Simulation summary

Q: What does DFT (PBEsol) give for oxygen at the carbon position in Ti$_{2}$CN (R-3m) (25% O)?
A: The DOS near E$_{F}$ (about ±0.4 eV) is 0.350 states/eV per atom.

Q: What does DFT (PBE) give for the (010) facet of ordered Sb$_{2}$Se$_{1.5}$Te$_{1.5}$ (C2/m) (6.2 Å film)?
A: The electron affinity is 4.60 eV.

Task: estimate the DFT-LDA result for PdPtSe2S2 (P-1) (remark: doubtful: it includes the strain energy of another functional's geometry).
Answer: formation energy per atom -0.33 eV/atom

Task: estimate the DFT (PBE) result for the (110) facet of TiHfGe$_{2}$Si$_{2}$ (F222) (4.4 Å film).
Answer: vacuum work function 4.38 eV